{"compound": "(1 0 0) K₄H₃F surface", "space_group": "I4/mmm, No. 139", "system": "5.5 Å thick layer", "method": "HSE06", "surface formation energy [J/m2]": 0.14}